DFT results

r2SCAN meta-GGA predicts that a (101̄2) slab of Ti₃AlC₂ (titanium aluminum carbide 312) (space group P6₃/mmc) (top layer half a layer of Al₂C₂, then Ti) has a surface energy of 2.63 J m⁻². r2SCAN with HSE06 band edges gives Li on the Ca site in Sr₂CaO₃ (space group P3̄m1) a spectral width of the emission at room temperature (e⁻ capture, initial q = 0) of 0.57 eV.